First-principles data

When intermetallic Cr2Fe4CoRu (space group P-4m2) ((1+1) SL) is calculated with DFT (PBEsol) (remark: doubtful), the Ru–neighbour distance averaged over the 12 closest atoms is 2.518 Å.

We ran r2SCAN meta-GGA on intermetallic Cr2Ru5Rh5 (space group Pmma) ((2+2) SL) and found that its Ru–neighbour distance averaged over the 12 closest atoms is 2.662 Å.